Calculated properties

third transition state in the aqueous cleavage of the Si-O bond of SiF3-OTi(OH)3 (a cluster model of a silicate of Ti) by OH⁻, 3 further explicit waters, etchant at 1 mol/L, associative path; at this point: H transfer by ωB97M-V/SMD//B3LYP-D4 → Si-O Wiberg bond order (bond to the leaving group) 0.53, intrinsic atomic orbital charge on the central Si 1.93 e, intrinsic atomic orbital charge on the leaving O -0.77 e
aqueous-phase oxidation of In(OH)2(H2O)-AsH2 (a model cluster for InAs) with H2O2 at the In-As bond, stepwise oxidation mechanism, 2 additional explicit waters, etchant concentration 1 mol/L by r2SCAN-D4/SMD//B3LYP-D4 (remark: this method missed its lab check; includes the metal's uptake of water; the metal may hold too few waters) → Gibbs energy of the reactant complex relative to the separated reactants (25 °C) -23.9 kJ/mol, Gibbs energy of the first transition state relative to the separated reactants (In-O forms and H transfer, 25 °C) 11.9 kJ/mol, Gibbs energy of the intermediate relative to the separated reactants (with the bond whole and a new group other than water on the metal, 25 °C) -20.7 kJ/mol, Gibbs energy of the second transition state relative to the separated reactants (As-O forms, In-As breaks, O-O breaks and H transfer, 25 °C) 49.4 kJ/mol, Gibbs energy of the product complex relative to the separated reactants (25 °C) -273.2 kJ/mol
reaction RhCp(CO)2* → RhCp(CO)* + CO* on Rh(211) by harmonic transition-state theory on RPBE//rev-vdW-DF2 (remark: an adsorbate's ring lies on the surface, and has nearly left its metal; the path may not begin at the reactant's pose; it probably has a faster way to split) → log10 of the backward rate constant in s⁻¹ (300 °C, per site at unit coverages) 8.6
gas-phase dissociation TaO(OH)(OtBu)2⁺ → TaO(OtBu)2 + OH⁺ by ωB97M-V//ωB97X-D3(BJ) (remark: not checked against measurements) → dissociation energy at 0 K 9.28 eV
fluorine interstitial (F_i) in a-In-Ga-Zn-O with In:Ga:Zn = 1:1:2, q=-1, fluoride F with d(F–In) = 2.19, 2.20 Å and d(F–Zn) = 2.27 Å by r²SCAN (remark: a learned potential made the glass) → highest harmonic wavenumber of the defect's atoms, with the host held 345 cm-1, Bader charge of that F -0.80 e
bare (001) surface of C54-TiSi2, N atom (bonded to C and W) of intact adsorbed W(NtBu)2(NMe2)2, adsorption density 0.64 nm⁻² by RPBE ΔSCF on r2SCAN+rVV10 geometries (remark: its lab check passed, but had no case like this; the thin slab distorts; the surface is metastable, as it has a lower form; partly dissociated, with a bond stretched by over 18%; a bond of the surface opens) → core-level N 1s binding energy (from the Fermi level, calibrated to one measured line) 396.61 eV
zinc blende InAs, Au substituting for In, neutral defect with 2 unpaired electrons by r2SCAN + T-matrix (remark: not checked against measurements; leaves out scattering by the defect's spin or reorientation; the host's gap nearly or wholly closes in this functional; sensitive to a small gap between the defect's levels) → lowest resonant phonon-scattering frequency (sharp or broad, from the scattering phase shifts) 1.1 THz
bixbyite In2O3 (Ia-3), Y on In's site, C2-symmetric In site, charge +2, no free-carrier scattering, 1e20 defects/cm³ by HSE06 (partly with r2SCAN force constants) + T-matrix and Boltzmann transport (remark: the same calculation in r2SCAN missed its lab check on dopants that give free carriers; the defect's scattering is probably a little low) → mean phonon-defect scattering rate from the force-constant change alone (0.5 THz) 0.060 ns⁻¹, mean phonon-defect scattering rate from the force-constant change alone (1 THz) 0.92 ns⁻¹, mean phonon-defect scattering rate from the force-constant change alone (1.5 THz) 4.7 ns⁻¹, mean phonon-defect scattering rate from the force-constant change alone (2 THz) 17 ns⁻¹, mean phonon-defect scattering rate from the force-constant change alone (3 THz) 78 ns⁻¹, mean phonon-defect scattering rate from the force-constant change alone (4 THz) 80 ns⁻¹
otherwise clean GaP(001) with the (2×4) mixed-dimer reconstruction, reaction AsH3(g) + CH3* → AsH2* + CH4(g) (exchange with a surface group; the molecule's H atom bonds to the surface group's C atom, and the rest of the molecule stays on the surface) at a surface Ga atom, H on an adjacent P, 2.36 nm² surface cell by RPBE//r2SCAN+rVV10 (remark: not checked against measurements) → adsorption energy before reaction (negative if bound) -0.04 eV, reaction energy (from the separated reactants to the separated products) -0.21 eV, reaction energy (from the separated reactants to the adsorbed products, before desorption) -0.15 eV, desorption energy of the gaseous product -0.06 eV
reaction Ni(CH2CHCH2)Cp(g) + 2 Al(CH3)3(g) → NiAl(s) + 1/8 Al(CH3)2Cp(g) + 7/8 Al(CH2CHCH2)(CH3)2(g) + CpH(g) + 15/8 C2H4(g) + 7/4 H2(g) by CCSD(T) with measured sublimation enthalpies and rev-vdW-DF2's formation energy of the solid → reaction enthalpy at 298 K 0.53 eV
one Cl atom on free-standing graphene with a single C vacancy whose 3 rim atoms are replaced by N by r2SCAN+rVV10 (remark: barely checked against measurements) → binding energy (at its deepest site, against the free atom, positive if bound) 1.34 eV, energy relative to ½ Cl2 (at its deepest site) -0.05 eV, energy relative to an adatom on the pristine sheet (at its deepest site) -0.45 eV
corundum (Al2O3), Mg substituting for Al next to Ga substituting for Al, charge +2, spin 3/2, about C1 symmetry, nucleus: O with 3 Al at 1.90 to 1.99 Å, 2.69 Å from the atom with the most spin, the lower in isotropic coupling's size of 2 such by r2SCAN on HSE06 geometries → quadrupole coupling eQVzz/h of ¹⁷O -10.9 MHz, net spin on the atom (in its Voronoi cell) 0.725 electrons
amorphous GeSe2 network, reaction Se-Se + H2 → Se-H + H-Se of one molecule with one Se-Se bond, at one 2.31 Å bond picked for a low transition state and for a low product, with the attacked Se bonded to 1 Se and 1 Ge, and the leaving Se to 1 Se and 1 Ge at an angle of 100° to the bond by PBE0-D3(BJ) on r2SCAN+rVV10 geometries (remark: a learned potential made the glass; the highest of 2 saddles; a higher saddle may lie on the way) → theoretical gap of the cell at Γ (at the transition state) 2.21 eV
zinc blende AlAs (F-43m), H interstitial defect next to C substituting for As, charge -2, C2v symmetry, local vibrational mode: the 14th highest of 14, mostly of atoms other than the defect's H and C, in a phonon gap by r²SCAN (remark: its lab check passed, but had no case like this) → isotope shift of the harmonic wavenumber (¹³C in place of ¹²C at the defect's C) -0.6 cm-1
the gas-phase dissociation S(NMe2)2 → S(NMe2) + NMe2 by CCSD(T)//ωB97X-D3(BJ) (remark: not checked against measurements) → bond dissociation energy at 0 K 2.11 eV
clean GaSb(110), reaction SbH3(g) → SbH2* + H* (dissociative adsorption; SbH2 goes to the Ga atom and H to the Sb atom) at two bonded surface atoms (bare Ga and bare Sb), 1.58 nm² cell by transition-state theory on r2SCAN+rVV10 (remark: this method missed its lab check on barriers) → log10 of the rate of crossing the barrier in s⁻¹ (from the gas at 1 Torr, per free site, 400 °C) 0.9, log10 of the rate of crossing the barrier in s⁻¹ (from the gas at 1 Torr, per free site, 550 °C) 1.2, log10 of the rate of crossing the barrier in s⁻¹ (from the gas at 1 Torr, per free site, 700 °C) 1.5, log10 of the rate constant of crossing the barrier in s⁻¹ (from the adsorbed state, 400 °C) 7.0, log10 of the rate constant of crossing the barrier in s⁻¹ (from the adsorbed state, 550 °C) 8.1, log10 of the rate constant of crossing the barrier in s⁻¹ (from the adsorbed state, 700 °C) 8.8
ferroelectric o-phase (Pca21) Hf0.5Zr0.5O2 (001) layer between two grounded Ti-terminated TiN (111) contacts, 8 cation planes thick, ordered alloy, rock-salt TiN strained to fit the film, abrupt single-domain model, polarization counted from cubic fluorite, with Nb in place of all the outermost cations and 1/2 O added for each outermost cation at its top interface by LDA on r2SCAN+rVV10 geometries (remark: not checked against measurements; such voltages were far off in lab checks, mostly with the wrong sign) → built-in voltage (top electron barrier minus bottom, at zero displacement field) 0.84 V
Ga-Zn-O in the amorphous phase (Ga:Zn at. ratio 2:1), O atom (bonded to 2 Ga and 1 Zn; 3.46 Å from the defect) at an O vacancy (charge +2; the missing O was bonded to 3 Ga; nearest metals Ga at 2.3 Å, Ga at 2.4 Å, Ga at 2.7 Å, Zn at 2.9 Å and Ga at 3.1 Å) by LAK on r2SCAN geometries (remark: such values missed their lab check; a learned potential made the glass; includes a lasting rearrangement of the glass) → quadrupole coupling C_Q of ¹⁷O -6.14 MHz
amorphous InGaZnO4 cooled from the melt at 3 K/ps, Zn atom (bonded to 4 O; 3.88 Å from the defect) at an O vacancy with one H 2.2 Å away (charge -1; as H on metal; the missing O was bonded to 2 Ga and 1 Zn; the metals nearest to the vacant site are Ga at 1.6 Å, Ga at 1.6 Å, Zn at 2.1 Å, Ga at 3.2 Å and Zn at 3.4 Å) by LAK on r2SCAN geometries (remark: such values missed their lab check; a learned potential made the glass; metals trap two of the electrons, and in HSE06 such forms are almost never as stable as charge +1) → quadrupole coupling C_Q of ⁶⁷Zn 36.1 MHz
aqueous conversion of [Mn(C2H3O2)(H2O)5]²⁺ (octahedral, quintet, ligand bound by 1 carboxyl O) to [Mn(C2H4O2)(OH)(H2O)4]²⁺ (octahedral, quintet, ligand bound by 1 carboxyl O, protonated at carboxyl O), balanced by liquid water; ligand, in any protonation state: acetate by LC-ωPBE-D3(BJ)/SMD//B3LYP-D4 with no outer waters (remark: not checked against measurements) → standard Gibbs energy change at 25 °C -10.6 kJ/mol
amorphous phase of In-Ga-Zn-O with 2:1:2 cation stoichiometry, Zn atom (bonded to 4 O; 2.98 Å from the defect) at interstitial H (charge +1; as a hydroxyl; nearest metals In at 2.5 Å, In at 2.5 Å, In at 2.7 Å, Zn at 3.0 Å and In at 3.3 Å) by r²SCAN (remark: such values missed their lab check; a learned potential made the glass) → quadrupole coupling C_Q of ⁶⁷Zn 24.5 MHz, field-gradient asymmetry η 0.13
reaction Ru(tmm)(CO)3* → Ru(CO)3* + tmm* on Al/Ru-terminated RuAl(110), tmm: trimethylenemethane by rev-vdW-DF2 (remark: this method puts whole depositions too far uphill; a pose with a barely broken bond is lower) → reaction energy (each species adsorbed separately) -1.09 eV
gas-phase reaction MoH2Cp2 + Si(NH2)(OSiH3)3 → MoH2(NH2)Cp + Si(OSiH3)3(cyclo[CHCHCHCHCH]), second reactant: a molecular model of an amino group on oxide; surface modeled: silicon oxynitride by transition-state theory with Eckart tunneling on ωB97M-V//ωB97X-D3(BJ) (remark: not checked against measurements; another of the model's groups binds in the highest saddle, which may lie too low; part of the path wasn't followed, so the barrier may be higher) → log10 of the reaction probability per collision (100 °C, high-pressure limit) -41.3, log10 of the reaction probability per collision (200 °C, high-pressure limit) -34.4, log10 of the reaction probability per collision (300 °C, high-pressure limit) -29.9, log10 of the reaction probability per collision (400 °C, high-pressure limit) -26.7
P adatom on single-layer 1T-SnS2 by r2SCAN+rVV10 (remark: this method missed its lab check on barriers; may depend on the cell and k-mesh) → hopping diffusion barrier in the easiest direction 0.291 eV
In-Zn-O in the amorphous phase (In:Zn at. ratio 1:5), Zn atom (bonded to 4 O at 1.92 to 2.07 Å) (the higher in coupling of 2 such), quenched sample no. 6, free of defects by r2SCAN with semicore states (remark: such values missed their lab check; a learned potential made the glass) → quadrupole coupling C_Q of ⁶⁷Zn 27.1 MHz
Ru(0001) with hcp-site O at one-quarter-monolayer coverage in a (2×2) arrangement, band of the C-H stretch of CH bonded to two C and Ru (10 modes per cell) at the reacting site after the step RuCp2 → Ru(C5H5)* + C5H5*, in-plane cell area of 1.0 nm² by PBEsol (remark: not checked against measurements; the product may have lower forms) → infrared intensity (per cell, field normal to the surface) 2.2 km/mol
the aqueous cleavage of the In-As bond of In(OH)2(H2O)-AsH2 (a cluster model of InAs) by acid hydrolysis with H3O⁺, 1 further explicit water, etchant at 1 mol/L, hydrolysis by PBE0-D3(BJ)/SMD//B3LYP-D4 (remark: this method missed its lab check; the metal has fewer neighbors than in many solids, so may react far more easily than its film; the metal may hold too few waters; with so few waters the barrier may be far off; ωB97M-V's barriers on metals are below measured ones) → Gibbs energy barrier at 25 °C (largest rise from the reactants or any minimum reached first) 92.2 kJ/mol, log10 of the Eyring rate per bond in s⁻¹ (25 °C, 1 mol/L of etchant) -3.4
c-SrTiO3:W (Pm-3m) with W_Ti on 6.25% of Ti sites, 1.0×10²¹ cm⁻³, periodic dopants in charge state q = 0, undoped lattice parameters from r2SCAN, w/o SOC by TASK on r2SCAN geometries (remark: not checked against measurements) → shift on doping of the lowest level into which the valence band edge splits -0.240 eV, spectral weight of the lowest level into which the valence band edge splits 22 %, shift on doping of the second-lowest level into which the valence band edge splits -0.085 eV, spectral weight of the second-lowest level into which the valence band edge splits 76 %
amorphous In-Ga oxide (In:Ga = 1:5), O atom (bonded to 1 In and 2 Ga at 1.84 to 2.40 Å), defect-free, quenched sample 4 by r2SCAN with semicore states (remark: such values missed their lab check; a learned potential made the glass) → quadrupole coupling C_Q of ¹⁷O 5.09 MHz
the gas-phase protolysis SnClI + HI → SnI2 + HCl by ωB97M-V//ωB97X-D3(BJ) (remark: this method missed its lab check on activation energies) → activation enthalpy at 298 K (from separated reactants, singlet path) -5.3 kJ/mol
amorphous Co2Si, melt-quenched, begun with parallel moments by PBEsol (remark: a learned potential made the glass) → density 7.60 g/cm³, volume change from the Pnma crystal with as many atoms (uncertain by 0.5 points or more) 4.0 %
amorphous In-Ga-Zn oxide (In:Ga:Zn = 5:1:3), O atom (neighbours Ga at 1.81 Å (which has 4 O), In at 2.10 Å (6 O), In at 2.27 Å (5 O); 3.37 Å from the defect) at an O vacancy (charge 0; the missing O was bonded to 4 In; nearest metals In at 1.8 Å, In at 1.9 Å, In at 1.9 Å, In at 3.6 Å and In at 3.7 Å), 1 eV broadening, energy scale calibrated to ZnO's measured peak by LAK with a full core hole on r2SCAN geometries (remark: not checked against measurements; a learned potential made the glass) → peak cross-section of the O K-edge absorption (1st of 2 peaks) 0.89 Mb, peak cross-section of the O K-edge absorption (2nd of 2 peaks) 0.79 Mb